Task: estimate the LC-ωPBE-D3(BJ)/SMD//B3LYP-D4 with no outer waters result for the aqueous conversion of [Ge(OH)5]⁻ (trigonal bipyramidal, singlet) to [GeO(OH)3]⁻ (tetrahedral, singlet) (balanced by liquid water) (remark: not checked against measurements).
Answer: Gibbs energy change under standard-state conditions at 25 °C 8.3 kJ mol⁻¹

Q: What does DFT-r2SCAN give for interstitial hydrogen near the interface between Si3N4 and Si(001) (7.2 Å into the Si from interface 1, bonded to 2 Si at charge +1, bonded to 1 Si at charge -1) (remark: one site in one model; a metastable level in HSE06; the same calculation in HSE06 missed its lab check)?
A: The thermodynamic charge-state transition energy (+1/0) from the top of the silicon valence band is 0.63 eV and the thermodynamic charge-state transition energy (0/-1) from the top of the silicon valence band is 0.49 eV.